{"formula": "trigonal Mo2STe3", "sg": "P-3m1", "case": "phosphorus substitutional on sulfur, x_P = 16.7%", "xc": "HSE06", "remark": "doubtful", "total magnetization of the cell [μB]": 0.500, "max. atomic spin moment m_s [μB]": 0.114}
{"formula": "hexagonal Rb3Sb", "case": "selenium substitutional on antimony, sublattice concentration 1/6", "xc": "AM05", "remark": "doubtful", "total magnetization of the cell [μB]": 0.500, "max. atomic spin moment m_s [μB]": 0.030}
{"formula": "Li4Mg2SiSn", "sg": "Cmm2", "case": "neutral Li vacancy (site 1 of 5), 32-atom cell", "xc": "PBE", "remark": "doubtful", "total magnetization of the cell [μB]": 0.002, "max. atomic spin moment m_s [μB]": 0.000}
{"formula": "zinc-blende GaN", "sg": "F-43m", "case": "Sn substituting for Ga, 1 in 16", "xc": "PBEsol+D3(BJ)", "remark": "doubtful", "total magnetization of the cell [μB]": 0.375, "max. atomic spin moment m_s [μB]": 0.025}
{"formula": "rhombohedral AgF4La", "sg": "R-3m", "case": "neutral lanthanum vacancy, supercell of 24 atoms", "xc": "PBE", "remark": "doubtful: the moment doesn't fit the electron count, so bands are partly filled on this k-mesh", "total magnetization of the cell [μB]": 1.5, "max. atomic spin moment m_s [μB]": 0.527}
{"formula": "trigonal Ga2In2SSe3", "sg": "P3m1", "case": "mercury substitutional on gallium (next to 1 Ga and 3 Se), sublattice concentration 1/8", "xc": "LDA", "remark": "doubtful", "total magnetization of the cell [μB]": 0.000, "max. atomic spin moment m_s [μB]": 0.000}
{"formula": "Ge7Si", "sg": "P3m1", "case": "Mn substituting for Si, 1 in 4", "xc": "PBEsol+U", "remark": "doubtful: the moment doesn't fit the electron count, so bands are partly filled on this k-mesh", "total magnetization of the cell [μB]": 3.538, "max. atomic spin moment m_s [μB]": 4.073}
{"formula": "cubic perovskite KNiF3", "sg": "Pm-3m", "case": "Bi substituting for Ni, 1 in 6", "xc": "PBE", "remark": "doubtful: the moment doesn't fit the electron count, so bands are partly filled on this k-mesh", "total magnetization of the cell [μB]": 1.426, "max. atomic spin moment m_s [μB]": 1.524}
{"formula": "hexagonal O2Ti", "sg": "P6422", "case": "fluorine substitutional on oxygen, x_F = 16.7%", "xc": "PBE+U", "total magnetization of the cell [μB]": 1, "max. atomic spin moment m_s [μB]": 0.504}
{"formula": "SnSi3C4", "sg": "P-43m", "case": "P substituting for Sn, 1 in 4", "xc": "revPBE", "remark": "doubtful", "total magnetization of the cell [μB]": 0.390, "max. atomic spin moment m_s [μB]": 0.008}
{"formula": "CrLiO6Si2 pyroxene", "sg": "C2/c", "case": "neutral antisite silicon on the chromium sublattice, supercell of 40 atoms", "xc": "HSE06", "total magnetization of the cell [μB]": 10, "max. atomic spin moment m_s [μB]": 3.139}
{"formula": "BiSb3Se3Te3", "sg": "Cm", "case": "neutral Sb vacancy (site 2 of 3), 30-atom cell", "xc": "LDA", "remark": "doubtful", "total magnetization of the cell [μB]": 0.003, "max. atomic spin moment m_s [μB]": 0.001}
{"formula": "NbPO5", "sg": "P4/nmm", "case": "Ge substituting for P, 1 in 4", "xc": "LDA", "remark": "doubtful", "total magnetization of the cell [μB]": 0.011, "max. atomic spin moment m_s [μB]": 0.001}
{"formula": "tetragonal LaNaO6Ti2", "sg": "I-42m", "case": "niobium substitutional on titanium, x_Nb = 12.5%", "xc": "r2SCAN", "remark": "doubtful: the moment doesn't fit the electron count, so bands are partly filled on this k-mesh", "total magnetization of the cell [μB]": 0.530, "max. atomic spin moment m_s [μB]": 0.072}
{"formula": "tetragonal SrTiO3", "sg": "I4/mcm", "case": "neutral Ti vacancy, 40-atom cell", "xc": "PBE", "remark": "doubtful: the moment doesn't fit the electron count, so bands are partly filled on this k-mesh", "total magnetization of the cell [μB]": 2.642, "max. atomic spin moment m_s [μB]": 0.350}
{"formula": "Fe2VN3", "sg": "P3m1", "case": "Mn substituting for V, 1 in 4", "xc": "PBEsol", "remark": "doubtful", "total magnetization of the cell [μB]": 1.893}